Computed values

Calculations on a neutral He interstitial in BaRhO6I (P312) (27-atom cell, from the pure elements) with PET-OMat-S (machine-learned potential) yield a formation energy of 0.28 eV.

With LAK, we obtain for a nanosheet of MgS₂C₂O₆F₆ (R3̄) (1-layer) a calculated band gap of 7.74 eV.

Calculations on the (0 1 0) surface plane of SnGe₃ (Imm2) (6.8 Å layer with hydrogen surface passivation) with HSE06 yield a calculated smallest direct gap of 0.574 eV.

Calculations on a nanosheet of ZrMoSe₄ (Cm) (1-layer) with HSE03 yield an electron affinity of 5.53 eV.

Calculations on SrCuTaS₄ (P2₁/m) with r2SCAN yield a volume of 26.4 Å³/atom.

With B3LYP, we obtain for S_Te (site 6 of 7) in Mo₃VSeTe₇ (P3m1) (1 out of 21) a calculated widest gap near the Fermi level of 0.949 eV, a calculated gap between filled and empty levels of 0.949 eV, a net spin moment of the cell of 2.998 μB and a largest spin moment on one atom of 1.257 μB.

With r²SCAN+D3(BJ)-ATM, we obtain for Se substituting for O in antiperovskite Rb3AuO (Pm-3m) (1 in 7) (remark: doubtful: it includes the strain energy of another functional's geometry) a substitution energy of 0.37 eV.

With r²SCAN+D3(BJ)-ATM, we obtain for the (101̄0) surface plane of MgY₄Zn₂Al (R3̄m) (7.3 Å slab) a work function of 3.33 eV.

With r²SCAN+rVV10, we obtain for V_Co⁰ in Fe₇Co (I4/mmm) (32 atoms/cell) a density of states within about 0.4 eV of the Fermi level of 0.660 states/eV per atom, a spin polarisation near the Fermi level of -57.60 %, a net spin moment of the cell of 80.09 μB and a largest spin moment on one atom of 2.888 μB.

Calculations on V_N⁰ (site 4 of 4) in SiGe₃N₄O₂ (P1) (30 atoms/cell) with B1WC yield a calculated widest gap near the Fermi level of 1.724 eV, a calculated gap between filled and empty levels of 1.454 eV, a net spin moment of the cell of 1 μB and a largest spin moment on one atom of 0.244 μB.

Calculations on Hg_Tl (site 1 of 2) in CsRbTl₂I₄ (P2/m) (1 out of 8) with r2SCAN yield a net spin moment of the cell of 1 μB and a largest spin moment on one atom of 0.448 μB.

With LDA, we obtain for In_Bi (site 1 of 2) in La₈SnBi₄Te₃ (R3̄m) (1 out of 8) a density of states within about 0.4 eV of the Fermi level of 0.356 states/eV per atom.

Calculations on the (0 0 1) surface plane of Sr₅Sn₂ (C2/c) (8.4 Å slab) with vdW-DF-C09 yield an electron affinity of 1.96 eV.

Calculations on S_N in Hf₄InGaN₂ (P6̄m2) (1 out of 8) with LDA yield a density of states within about 0.4 eV of the Fermi level of 0.350 states/eV per atom.

Calculations on Ta_Mn in Ge₂MnSe₄ (R3̄m) (1 out of 4) with HISS yield a net spin moment of the cell of 12.54 μB and a largest spin moment on one atom of 4.426 μB.

Calculations on the (112̄0) surface plane of V₂CS (R3̄m) (7.6 Å slab) with PBEsol yield a mean distance to the nearest neighbour of 2.091 Å, a distance between the film's outermost nuclei of 6.538 Å and a shortest distance between two atoms of 1.964 Å.